r2SCAN, with a whole hole run on Ti4Cr2AlSn in P-4m2, element: Al, hole: whole (remark: may be 1 to 2 eV off in a magnet with no gap) finished: Al K-edge E_0 (first inflection, FCH) = 1559.4 eV, position of the first Al K-edge XANES peak (full core hole) = 1565.6 eV, Al K-edge XANES main peak position with a full core hole = 1565.6 eV
r2SCAN, with a whole hole run on Al2Cr3V in P4mm, element: Al, hole: whole (remark: may be 1 to 2 eV off in a magnet with no gap) finished: Al K-edge E_0 (first inflection, FCH) = 1559.6 eV, position of the first Al K-edge XANES peak (full core hole) = 1565.4 eV, Al K-edge XANES main peak position with a full core hole = 1565.4 eV